Calculated properties

[r2SCAN with independent particles and HSE06's gap, where absorption reaches 1 per μm] CdGaSbTe (Pmn21, no. 31), gap: HSE06, wavelength: 589, thickness: 500: E(α = 1 μm⁻¹) = 1.08 eV
[DFT-HSE06] Zn4TeSe3 (R3m, no. 160): computed electronic band gap = 1.4 eV
[r2SCAN+rVV10] PbY5Te4 (Immm, no. 71): cell volume per atom = 29 Å³/atom
[DFT-r2SCAN] Hg3(AsO4)2 (R-3m): computed electronic band gap = 0.3 eV
[G0W0 from PBEsol] atokite (Pd3Sn), start: PBEsol: inelastic lifetime τ of 2 eV electrons from PBEsol-based G0W0 = 13.3 fs, electron λ_inel (2 eV, G₀W₀ on PBEsol) = 13.5 nm, PBEsol+G0W0 quasiparticle lifetime of holes 2 eV below the Fermi level = 4.2 fs, hole λ_inel (2 eV, G₀W₀ on PBEsol) = 0.9 nm, electron λ_inel (5 eV, G₀W₀ on PBEsol) = 2.5 nm
[DFT-r2SCAN] Be2SnGeAs4 (I-4, no. 82): r2SCAN phonon thermal conductivity in the a direction at room temperature from Boltzmann transport theory = 31.96 W m-1 K-1, b-axis lattice thermal conductivity at room temperature from the Boltzmann transport equation with r2SCAN = 31.96 W m-1 K-1, lattice contribution to the c-axis thermal conductivity at room temperature from Boltzmann transport theory at the r2SCAN level = 26.80 W m-1 K-1, MFP below which phonons contribute 50% of κ_lat at room temperature (r²SCAN, BTE) = 292.9 nm, isotopically pure average lattice thermal conductivity at room temperature (r2SCAN, BTE) = 31.89 W m-1 K-1, proportion of heat-carrying phonon scattering due to four-phonon interactions in an r2SCAN BTE calculation at room temperature = 5.7 %
[DFT-r2SCAN] Ti8Si (I4/mmm, no. 139): spectral width of the hyperbolic region = 0.00 eV, chroma in the L*a*b* color space = 2, CIE 1976 lightness (L*) = 77, CIELAB a* = 2, b* component in CIE L*a*b* color space = -1, lowest plasma energy E_p over electric-field directions = 2.83 eV
[linear response in r2SCAN] AuPb3 (I-42m, no. 121): λ_ep (r2SCAN) = 1.33
[DFT-r2SCAN] CaY2Te4 (Pnma, no. 62): magnetization M = 0.0 μB/atom
[optB86b-vdW] Ge2Se3 (R-3m): theoretical density = 5.71 g/cm³, decomposition energy (negative if stable) = 20 meV per atom, Fermi-level density of states = 0.48 per eV per atom
[DFT-r2SCAN] TiW3 (Immm), (015) surface: E_surf = 3.4 J m⁻²
[DFT-r2SCAN] MgZnS2 (P-4m2, no. 115): r2SCAN phonon thermal conductivity in the a direction at room temperature from Boltzmann transport theory = 18.96 W m-1 K-1, b-axis lattice thermal conductivity at room temperature from the Boltzmann transport equation with r2SCAN = 18.96 W m-1 K-1, lattice contribution to the c-axis thermal conductivity at room temperature from Boltzmann transport theory at the r2SCAN level = 15.10 W m-1 K-1, MFP below which phonons contribute 50% of κ_lat at room temperature (r²SCAN, BTE) = 99.4 nm, isotopically pure average lattice thermal conductivity at room temperature (r2SCAN, BTE) = 18.61 W m-1 K-1, proportion of heat-carrying phonon scattering due to four-phonon interactions in an r2SCAN BTE calculation at room temperature = 9.0 %
[DFT-r2SCAN] TbCu3S3 (R-3): bulk modulus K = 85 GPa
[DFT-r2SCAN] TaNb2In (Cmmm, no. 65): magnetization M = 0.0 μB/atom
[r2SCAN+U] Li5Cr2V3O10 (P-1, no. 2): ΔE_f = -2.4 eV/atom
[DFT-HSE06] Cu2HgSiSeS3 (Pmn21, no. 31): ΔE_f = -0.5 eV/atom